DFT results

Formula  Symmetry  System  Method  Remark  Electron affinity [eV]
ordered Mg0.25Cd0.25Zn0.5Te  P3m1  (11-20) surface, film 8.8 angstroms in thickness  vdW-DF2  -  4.00
InTeS  P21/c  (010) surface, 10.4 Å film  PBEsol+D3(BJ)  -  4.69
BaZnTiSe4  P4/nbm  (100) surface, film 12.2 angstroms in thickness  r²SCAN+D3(BJ)  -  4.09
MgMn2O8  -  isolated sheet  HSE  -  6.31
In2S2Se  R-3m  isolated sheet, 2 monolayers  rVV10  doubtful: the cells may differ in a second way, such as a distortion that only some of them made, so their differences needn't come from the stated change  5.73
thallium manganese chloride  Pnma  (001) surface, film 14.4 angstroms in thickness  HSE12s  -  3.34
ordered SnS0.2Se0.8  I4/mmm  (110) surface, film 11.8 angstroms in thickness  HISS  -  3.36
ThCu2P2  P-3m1  (11-20) surface, film 7.9 angstroms in thickness  HSE  -  3.07
NaICl2  P63/mmc  (10-10) surface, 3.8 Å film  LDA  -  4.13
ordered In0.75Ga0.25P0.75Sb0.25  Amm2  (010) surface, film 20.9 angstroms in thickness  GGA-PBEsol  -  4.38
TlGeSbBr6  P312  (11-20) surface, film 3.6 angstroms in thickness  HISS  -  3.92
alpha-sodium metavanadate  -  (001) surface, film 11.1 angstroms in thickness  GGA-PBEsol  -  3.88
ordered InTe0.5S0.5  -  isolated sheet  LDA  doubtful  5.17
BiGaSnTe  R3m  isolated sheet, 1-layer  HSE06+D3(BJ)  doubtful  3.67
RhNbO4  -  film with its surfaces parallel to the (001) planes, approximately 13 Å thick, indexed in the ordered unit cell, with S on the outermost O sites  r²SCAN  -  5.62
CaPS3  -  neutral vacant P site in a sheet, calculated in a cell of 40 atoms  HSE  doubtful  3.62
YTlSSe  P6_3mc  (11-20) surface, film 8.0 angstroms in thickness  GGA-PBEsol  -  2.71
ordered AlP0.4As0.6  C2  (100) surface, film 8.8 angstroms in thickness  HISS+SOC  -  4.57
ordered Mg0.4Zn0.6S0.2Te0.8  R3m  (11-20) surface, film 6.4 angstroms in thickness  GGA-PBEsol  -  3.55
ZnPSeS2  -  isolated sheet  HISS  -  3.31
ordered MoS1.5Se0.5  Pmc2_1  isolated sheet, 2 monolayers  HSE06+D3  doubtful  4.54
ordered In0.5Ga0.5Te  P3m1  isolated sheet, 1-layer  HSEsol  doubtful: this k-mesh is coarse for a metal  3.80
CoAlCl6  -  isolated sheet  HISS  -  4.90
CsAuTe  Pmma  (001) surface, 7.3 Å film  GGA-PBEsol  -  2.24
BaSrMgAs2  Cmc2_1  (100) surface, film 9.0 angstroms in thickness  r²SCAN  -  2.59
AsP5  -  isolated sheet  LDA  doubtful  4.45
MgCdZnTe3  Imm2  (010) surface, film 6.7 angstroms in thickness  LDA  -  3.68
ordered Mg0.5Hg0.5Te  Pmn2_1  (100) surface, film 9.2 angstroms in thickness  WC  -  3.70
InGaNAs  P3m1  (11-20) surface, 3.8 Å film  WC  -  3.40
BeGeN2  -  film with its surfaces parallel to the (110) planes, approximately 7 Å thick, indexed in the ordered unit cell, with Ca on the outermost Be sites  rVV10  -  2.15
potassium trifluorostannate(II)  R-3  (10-11) surface, film 21.4 angstroms in thickness  r²SCAN  -  1.09
LiNbO3-type magnesium metastannate  -  (11-20) surface, film 7.9 angstroms in thickness  TASK  -  4.33